DFT-LDA gives BS in P6₃mc a volume of 11.3 Å³/atom.